{"formula": "clean GaSb (110)", "case": "neutral Cd atom on Ga's site, lateral cell area of 1.58 nm²", "xc": "r2SCAN+rVV10", "Bader charge of the Cd atom in the top atomic layer [e]": 0.30, "Cd Bader charge, second atomic layer [e]": 0.29, "QTAIM charge of the Cd atom in the third atomic layer [e]": 0.27, "Bader atomic charge of Cd in the fourth atomic layer from the surface [e]": 0.28, "q(Cd) from Bader partitioning, layer 6 [e]": 0.28}